First-principles data

formula  system  theory  remark  relative energy with respect to the ferroelectric Pca2_1 phase [meV per formula unit]
antipolar Pbca ZrO2 co-doped with 12.5% Gd and 6.25% Si on the cation sublattice and charge-compensated by 3.12% vacancies on the O sublattice  fully relaxed, single Zr26Gd4Si2O62 SQS  PBEsol  not checked against measurements; the polar phase is strongly distorted  2.0